{"compound": "wurtzite BeO", "system": "As on the O site (AsO), [defect] = 1×10²⁰ cm⁻³, q = -1, ignoring scattering from mobile carriers", "method": "PBEsol (partly with r2SCAN force constants) + T-matrix and Boltzmann transport", "remark": "the same calculation in r2SCAN missed its lab check on dopants that give free carriers; the change in the bonds probably reaches beyond the atoms calculated", "average inverse relaxation time for phonon-defect scattering at 3 THz (mass term only) [ns⁻¹]": 3.6, "average inverse relaxation time for phonon-defect scattering at 4 THz (mass term only) [ns⁻¹]": 19, "average inverse relaxation time for phonon-defect scattering at 6 THz (mass term only) [ns⁻¹]": 300, "average inverse relaxation time for phonon-defect scattering at 8 THz (mass term only) [ns⁻¹]": 130, "average inverse relaxation time for phonon-defect scattering at 12 THz (mass term only) [ns⁻¹]": 56, "average inverse relaxation time for phonon-defect scattering at 16 THz (mass term only) [ns⁻¹]": 77}